r2SCAN gives orthorhombic palladium manganese boride (PdMn$_{3}$B$_{2}$) in Fmm2, orthorhombic a net magnetization of 1.64 μ_B/atom.
MS2 predicts that Au7Rh in Fm-3m has a calculated E$_{g}$ of 0.00 eV.
PBEsol predicts that hexagonal rubidium silver sulfide (RbAgS) in P$\bar{6}$m2, hexagonal (remark: doubtful: the gap is so narrow that the bands may be inverted) has a m$_{e}$* of 0.07 mₑ.
MACE-MPA-0 (machine-learned potential) predicts that MgBeZn2Te4 in R3m (-1.6% biaxial strain in the (10-10) plane) has a cell volume per atom of 28.7 Å3/atom.
As measured, CdSe (hexagonal, P63mc) has a density of 5.672 g/cm³ (single crystal). r2SCAN+D3(BJ) gives trigonal cadmium selenide in P3$_{2}$21, trigonal a mass density of 6.547 g/cm3, a mean nearest-neighbor separation of 2.630 angstrom, a lattice parameter a of 4.130 angstrom, a c lattice constant of 9.859 angstrom and an average Cd-site bond length (2 nearest neighbors) of 2.630 angstrom.
PBEsol gives tetragonal ScInOSe$_{2}$ in P4/nmm, tetragonal (remark: without LO-TO splitting) a highest phonon wavenumber at q = 0 (without LO–TO splitting) of 564 cm-1.
r2SCAN+D4 predicts that tetragonal barium strontium oxide (Ba$_{4}$SrO$_{5}$) in I4/m, tetragonal (+3.38% shear strain between [110] and [001]) has an energy relative to the unstrained structure of 2.669 meV/atom and a shear stress of 1.246 GPa.
LDA gives hexagonal vanadium hafnium sulfide (VHfS$_{4}$) in P$\bar{6}$m2, hexagonal (on the lattice of WHfS4) a mean density of states in a window of roughly ±0.2 eV centred on E$_{F}$ of 0.426 states/eV per atom, a spin polarization P close to the Fermi level of -42.30 % and a largest atomic spin magnetic moment of 0.558 μB.